- La-Pd-Au compound LaPdAu4 (space group F-43m, cubic): r²SCAN zz component of the Au electric-field-gradient tensor in its principal axis system -21.9 ×10²¹ V/m², EFG asymmetry (Au) 0.00, modulus of the gold nuclear quadrupole coupling e²Qq/h 290 MHz, highest Au NQR frequency 145 MHz